Calculated properties

PdIr2Ge in Cm was studied in r2SCAN, where its volume equals 14.9 Å³/atom.
Be7B2C3 in P63mc was studied in r2SCANh, where its volume equals 6.8 Å³/atom.
Within r2SCAN+rVV10, Tl8KSbTe6 in I4/m is found to have a volume of 32.8 Å³/atom.
CoZnAg2S3 in Cc was studied in HSE06+D3, where its volume equals 19.2 Å³/atom.